First-principles data

[r2SCAN+rVV10] Ba8MnFe3S16 in Pm: formation energy per atom = -1.7 eV per atom
[r2SCAN] CsAlSe2 in C2/c: volume per atom = 32 A^3/atom
[r2SCAN] Pd3Ag in Pm-3m: mass density = 11.48 g/cm3, E_compound − E_competing phases = 10 meV atom⁻¹, cohesive energy = 3.82 eV per atom, DOS(EF) = 0.96 per eV per atom
[r2SCAN+rVV10] MgBe4Se3S2 in Cmc21: net magnetic moment μ = 0.0 Bohr magnetons per atom
[r2SCAN] Mn2Fe7Si3 in Cmcm: net magnetic moment μ = 1.9 Bohr magnetons per atom
[HSE06] Ba4AsTe2Br in Cmmm: calculated energy band gap = 1.8 eV
[r2SCAN] YHf2N2 in R-3m, neutral N vacancy (V_N): change in net magnetic moment per vacancy = 0.00 Bohr magnetons
[r2SCAN] Zn8Ge3SiO16 in P-4: formation energy per atom = -1.9 eV per atom
[HSE06] K3ScAs2 in Ibam: calculated smallest direct gap = 1.54 eV, calculated SOC-corrected band gap = 1.53 eV
[DD-RSH-CAM with spin-orbit coupling] Na2HfGeO5 in Cmc21: calculated energy band gap = 7.0 eV
[r2SCAN+D3] Li2ZrSnS4 in P2/c, (010) surface: surface energy γ = 0.4 J m-2
[r2SCAN] K2W3S4 in Pm-3m: volume per atom = 22 A^3/atom
[r2SCAN] Sc6As5Se in P-6m2, (10-10) surface (remark: on the As side of (10−10), N next to Sc, H to As and Sc): r2SCAN activation energy for dissociation of adsorbed NH3 = 1.00 eV, r2SCAN dissociative adsorption energy of NH3 (adjacent fragments) = -0.86 eV
[r2SCAN] TaS2Cl2 in C2/m: mass density = 4.58 g/cm3, E_compound − E_competing phases = 31 meV atom⁻¹, cohesive energy = 4.48 eV per atom
[r2SCAN] KSiF5 in R3m: net magnetic moment μ = 0.0 Bohr magnetons per atom
[HSE06] Ra2ScZrO5F in P4mm: calculated smallest direct gap = 4.59 eV, mass density = 7.55 g/cm3, E_compound − E_competing phases = 39 meV atom⁻¹